First-principles data

Crystal, Space group, Theory, ΔEf [eV atom⁻¹]
As2Ca3La2O12Sr, P1, r2SCANh, -2.84
InIrY4, F-43m, DFT (r2SCAN), -0.65